First-principles data

formula  symmetry  system  functional  remark  result
SiO2 on a 4H-SiC(1-100) substrate  -  Si atom (bonded to 3 C at 1.89 to 1.95 Å and 1 Si at 2.51 Å; 1.5 Å from the defect's centre; 1.1 Å into the 4H-SiC from the interface) at an O vacancy (charge 0; 0.3 Å into the amorphous SiO2 from the interface) in a stack  r2SCAN ΔSCF on HSE06 geometries  atoms' shifts narrowly missed their lab check; one small model of the interface; the frozen core made Si's shifts 12% too large in test molecules  ΔBE (Si 2p, same atom, with defect minus without) -0.62 eV
HfO2 on Si(001)  -  Si atom (bonded to 1 N at 1.83 Å and 3 Si at 2.34 to 2.47 Å; bonded to the added N; 1.7 Å into the Si from the interface) at a Si dangling bond (backed by three Si) with N in place of the Si (charge 0; 1.0 Å into the Si from the interface) in a stack  HSE06 ΔSCF  atoms' shifts narrowly missed their lab check; one small model of the interface; the frozen core made Si's shifts 12% too large in test molecules  ΔBE (Si 2p, same atom, with defect minus without) 0.98 eV
SiO2/GaN system (polar GaN orientations)  -  Si atom (bonded to 3 O at 1.58 to 1.60 Å and 1 F at 1.68 Å; bonded to the added F; 2.0 Å into the amorphous SiO2 from the interface at the Ga face (0001) of GaN) at an O vacancy with added F (charge 0; spin moment 1 μB; 1.0 Å into the amorphous SiO2 from the interface at the Ga face (0001) of GaN) in a stack  r2SCAN ΔSCF on HSE06 geometries  atoms' shifts narrowly missed their lab check; one small model of the interface; the mean of any spin-split line; the frozen core made Si's shifts 12% too large in test molecules  ΔBE (Si 2p, same atom, with defect minus without) 0.92 eV
HfO2/SiO2 on Si(001)  -  Si atom (bonded to 3 O at 1.61 to 1.62 Å and 1 Si at 2.35 Å; bonded to the added O; 0.1 Å into the Si from the Si/SiO2 interface at the channel's upper face) at interstitial O (charge 0; 1.4 Å into the amorphous SiO2 from the Si/SiO2 interface at the channel's upper face) in a stack  HSE06 ΔSCF  atoms' shifts narrowly missed their lab check; one small model of the interface; atoms move off their sites; the frozen core made Si's shifts 12% too large in test molecules  Si 2p XPS chemical shift from the mean binding energy inside the defect-free silicon 2.44 eV
pseudomorphic Si0.5Ge0.5 on Si(001)  -  Si atom (bonded to 2 Si at 2.37 to 2.49 Å and 1 Ge at 2.44 Å; 1.9 Å from the defect's centre; 3.6 Å into the Si0.5Ge0.5 from the interface) at a Si vacancy (charge -2; 4.9 Å into the Si0.5Ge0.5 from the interface) in a stack  HSE06 ΔSCF  atoms' shifts narrowly missed their lab check; one small model of the interface; the frozen core made Si's shifts 12% too large in test molecules  ΔBE (Si 2p, same atom, with defect minus without) -0.29 eV
HfZrO4  #7  Si–W complex (Si_Hf–W_Hf), polar orthorhombic phase, Hf and Zr in alternate (001) planes, charge +2, atom: Si with 4 O at 1.65 to 1.69 Å, part of the defect  r2SCAN ΔSCF  such values missed their lab check; the frozen core may make Si's shifts 10 to 20% too large  Si 2p core-level shift with respect to Si_Hf in the 0 charge state 0.03 eV; initial-state component of the Si 2p XPS chemical shift, referenced to silicon substituting for hafnium in the 0 charge state 0.12 eV; core-hole screening contribution to the Si 2p binding-energy shift with respect to substitutional Si_Hf with charge 0 -0.09 eV
1L MoS2 covered by amorphous SiO2  -  Si atom (bonded to 3 O at 1.61 to 1.63 Å and 1 Si at 2.42 Å; 1.4 Å from the defect's centre; 3.5 Å into the amorphous SiO2 from the interface) at an O vacancy (charge 0; 2.7 Å into the amorphous SiO2 from the interface) in a stack  r2SCAN ΔSCF on HSE06+D3(BJ) geometries  atoms' shifts narrowly missed their lab check; one small model of the interface; the frozen core made Si's shifts 12% too large in test molecules  ΔBE (Si 2p, same atom, with defect minus without) -0.59 eV
(001)Si/SiO2 structure at 1.5% equibiaxial compressive strain  -  Si atom (bonded to 3 O at 1.62 to 1.64 Å and 1 Si at 2.39 Å; 1.5 Å from the defect's centre; 1.3 Å into the amorphous SiO2 from the interface) at an O vacancy (charge 0; 2.7 Å into the amorphous SiO2 from the interface) in a stack  HSE06 ΔSCF  atoms' shifts narrowly missed their lab check; one small model of the interface; the frozen core made Si's shifts 12% too large in test molecules; includes this model's interface dipole  Si 2p XPS chemical shift from the mean binding energy inside the defect-free silicon 3.09 eV